[transition-state theory on PBEsol] a single Mo adatom on Ir(110) (remark: the same calculation in r2SCAN+rVV10 missed its lab check on barriers; the prefactor is assumed, and may be tenfold off): rate per path of exchange with a surface atom (25 °C) = 0.00028 s⁻¹, rate per path of exchange with a surface atom (100 °C) = 0.42 s⁻¹, rate per path of exchange with a surface atom (250 °C) = 1700 s⁻¹, rate per path of exchange with a surface atom (400 °C) = 170000 s⁻¹
[transition-state theory on r²SCAN+rVV10] lone Cu adatom on the Zn-alloyed Mo(110) surface, with Zn in 25% of top-layer sites (remark: not checked against measurements; the added element's arrangement is assumed; the prefactor is assumed, and may be tenfold off): rate per path of exchange with a surface atom (25 °C) = 0.021 s⁻¹, rate per path of exchange with a surface atom (100 °C) = 13 s⁻¹, rate per path of exchange with a surface atom (250 °C) = 21000 s⁻¹, rate per path of exchange with a surface atom (400 °C) = 1.3e+06 s⁻¹
[transition-state theory on RPBE with r²SCAN+rVV10's prefactor] single Sb adatom on the Cu(100) surface (remark: the same calculation in r2SCAN+rVV10 missed its lab check on barriers; the prefactor is assumed, and may be tenfold off): rate per path of exchange with a surface atom (25 °C) = 0.024 s⁻¹, rate per path of exchange with a surface atom (100 °C) = 16 s⁻¹, rate per path of exchange with a surface atom (250 °C) = 26000 s⁻¹, rate per path of exchange with a surface atom (400 °C) = 1.6e+06 s⁻¹
[transition-state theory on RPBE with r²SCAN+rVV10's prefactor] a single Rh adatom on Ta(100) (remark: the same calculation in r2SCAN+rVV10 missed its lab check on barriers; the prefactor is assumed, and may be tenfold off): rate per path of exchange with a surface atom (25 °C) = 1.2e-24 s⁻¹, rate per path of exchange with a surface atom (100 °C) = 2.4e-17 s⁻¹, rate per path of exchange with a surface atom (250 °C) = 5.1e-09 s⁻¹, rate per path of exchange with a surface atom (400 °C) = 0.00021 s⁻¹
[transition-state theory on RPBE with r²SCAN+rVV10's prefactor] individual W ad-atom on W(110) whose topmost layer has one in four atoms replaced by In (remark: not checked against measurements; the adatom is metastable, as it's lower once it enters or rearranges the surface; the added element's arrangement is assumed; the prefactor is assumed, and may be tenfold off): rate per path of exchange with a surface atom (25 °C) = 7.9e-27 s⁻¹, rate per path of exchange with a surface atom (100 °C) = 5.2e-19 s⁻¹, rate per path of exchange with a surface atom (250 °C) = 4.2e-10 s⁻¹, rate per path of exchange with a surface atom (400 °C) = 3.6e-05 s⁻¹
[transition-state theory on RPBE with PBEsol's prefactor] lone Co adatom on the In-alloyed Ru(0001) surface, with In in 25% of top-layer sites (remark: not checked against measurements; the added element's arrangement is assumed; the prefactor is assumed, and may be tenfold off): rate per path of exchange with a surface atom (25 °C) = 8e-13 s⁻¹, rate per path of exchange with a surface atom (100 °C) = 7.3e-08 s⁻¹, rate per path of exchange with a surface atom (250 °C) = 0.033 s⁻¹, rate per path of exchange with a surface atom (400 °C) = 45 s⁻¹